Calculated properties

Task: estimate the SevenNet-0 (machine-learned potential) result for the (101) tetragonal GeMn₂Se₄ surface (space group I4̄2m, #121) (5.1 Å film) (remark: not the ground state).
Answer: γ_surf 0.20 J/m2

Q: What does rMS-RPBEl give for rhombohedral VGaO₂ (vanadium gallium oxide) (space group R3̄m, #166)?
A: The electronic density of states near the Fermi level (within about 0.2 eV) is 0.651 states/eV per atom and the mean Fermi speed is 2.951 10⁵ m/s.

Q: What does DFT-HSE06 give for the (0001) facet of rhombohedral ScVO₃ (scandium vanadium oxide) (space group R3̄, #148) (9.3 Å film)?
A: The magnetic moment per atom is 0.40 μB/atom.

Q: What does DFT-HSE06 give for the (112̄0) facet of rhombohedral MgScS₂ (magnesium scandium sulfide) (space group R3̄m, #166) (9.0 Å film)?
A: The calculated electronic band gap is 0.00 eV.

Task: estimate the optB88-vdW result for substitutional gold on the rhodium site (Au(Rh)) (10-fold site) in hexagonal Y-Rh-Ga compound YRh₄Ga₆ (space group P6̄m2, #187) (1 in 12) (remark: doubtful: it includes the strain energy of another functional's geometry).
Answer: ΔE_sub 0.54 eV

Q: What does DFT-PBEsol give for the (100) surface of YNbAsO (space group P4/nmm) (3.9 Å film)?
A: The workfunction is 4.27 eV.

Q: What does r²SCAN+D3(BJ) give for the (001) facet of orthorhombic LaPdGe₂ (lanthanum palladium germanide) (space group Cmcm, #63) (4.4 Å film)?
A: The γ_surf is 1.27 J/m2.

Q: What does DFT-r2SCAN give for trigonal AsIn₄N₂P (space group P3m1, #156)?
A: The a-axis length is 3.876 Å and the c is 12.82 Å.